First-principles data

TiMoC2 [Pmm2, no. 25]; PBEsol; V/N: 10.3 Å3/atom